Calculated properties

1. delafossite CuAlO2 in R-3m, +2% biaxial strain in the (10-10) plane: HSE computed E_g^dir 3.988 eV